## BaBF5 (space group Pmn21), germanium at the boron position, 1 of 4 replaced
evGW@r²SCAN results
computed E_gap (HOMO-LUMO): 5.933 eV

## Mn4Ru4Rh4SiGe3 (space group P-43m)
r2SCAN results
remark: doubtful: it includes the strain energy of another functional's geometry
energy relative to the composition-weighted average of MnRuRhGe and MnRuRhSi in their F-43m forms: 0.283 meV atom⁻¹

## SrLa2SnO6 (space group R-3), Ba substituting for Sr, 1 in 4
r2SCAN results
lattice parameter a: 6.166 Å
lattice constant c: 14.53 Å
⟨dNN⟩ (dopant site, 6-fold coordination): 2.572 Å
volume change per atom: 2.013 %

## Hf3RhCoCuAl3 (space group P-6), neutral Al-on-Hf antisite, 27-atom cell, from the pure elements
r²SCAN+SOC results
remark: doubtful: it includes the strain energy of another functional's geometry
energy of formation: 1.1 eV

## KHoS2(11-20) surface (space group R-3m), t_film = 6.0 Å
PBEsol results
remark: not the ground state
net spin moment: 1.0 μ_B/atom

## CsAcS2 (space group R3m)
r2SCAN results
average electron effective mass: 0.61 m_0

## Ba3Sr3Ge2O2 (space group R-3m)
OFR2 results
computed E_gap: 0.0 eV

## K4H3F (space group I4/mmm), neutral hydrogen-site vacancy (site 2 of 2), 32-atom host supercell, chemical potentials taken from the elemental phases
r2SCAN results
energy of formation: 1.2 eV